We ran r2SCAN+U on orthorhombic vanadium ferrite (Fe₂VO₄) (space group #74) and found that its V/N is 10.8 Å^3/atom. When tetragonal Mg₄Ni₂GeO₈ (space group #139) is calculated with HSE06, the V/N is 9.7 Å^3/atom.